DFT results

- CH₃PCl₃ in P1: r2SCAN+D4 energy relative to competing phases 7 meV per atom
- Bi₂O₂Te in I4/mmm: r2SCAN density ρ 9.43 g/cm^3, energy relative to competing phases -7 meV per atom, atomisation energy per atom 3.46 eV atom⁻¹
- Cs₂HBr in P4/mmm: r2SCAN+rVV10 ΔHf -1.15 eV atom⁻¹
- Ca₃PCl₃ in Pm3̄m: HSE06 calculated E_gap 2.78 eV